Computed values

formula & symmetry & system & functional & remark & result \\
\hline
AuPd$_{3}$ & Cmmm, orthorhombic & - & r2SCAN+SOC & - & density of states within about 0.2 eV of the Fermi level 1.378 states/eV per atom \\
CdPb$_{2}$S$_{3}$ & Immm, orthorhombic & (001) in-plane biaxial strain of +3% & r2SCAN meta-GGA & - & longest distance from Cd to its first shell of neighbours 3.037 Å; strain normal to the (001) plane -2.184 % \\
calcium zinc oxysulfide & P6$_{3}$mc, hexagonal & uniaxial [11-20] strain of -0.75% & DFT (PBEsol) & - & energy relative to the unstrained cell 0.306 meV/atom; uniaxial stress, positive in tension -0.775 GPa \\
HgAg$_{2}$SiSeTe$_{3}$ & Cm, monoclinic & - & r2SCAN+D3(BJ) & doubtful & mean electron mass 0.11 m_e \\
Mo3P & Pm-3n & - & r2SCAN meta-GGA & - & electron-phonon coupling constant λ 0.870; electrons' mean free path at 300 K 3.703 nm \\
Mg$_{4}$Si$_{3}$GeN$_{8}$ & P1, triclinic & ε = +2.4% along [010], all other strain components zero & r2SCAN meta-GGA & - & lowest optical phonon at the zone centre (negative if imaginary) 195.0 cm⁻¹; mean electronic relative permittivity 4.243; long-wavelength refractive index (mean over directions) 2.060 \\
LaPO$_{3}$ & R3m, rhombohedral & fixed LaAsO$_{3}$ cell & HSE06 hybrid DFT & - & computed smallest direct gap 4.637 eV \\
Ti$_{3}$HfC$_{2}$N$_{2}$ & P4/mmm, tetragonal & - & r2SCAN meta-GGA & - & density of states within about 0.2 eV of the Fermi level 0.306 states/eV per atom \\
Cu$_{3}$Ag$_{2}$Ta & P4mm, tetragonal & - & PET-MAD-S 1.6 (machine-learned potential) & without LO-TO splitting & top optical phonon 216 cm-1 \\
nickel monophosphide & Cmcm, orthorhombic & fixed MoP cell & r2SCAN meta-GGA & - & computed band gap 0.00 eV \\
Pb$_{3}$SnCl$_{8}$ & Cm, monoclinic & - & TM & - & mean electron mass 0.65 m_e \\
ClF & P21/c & at 6 GPa & DD-r2SCANH & - & computed band gap 5.12 eV \\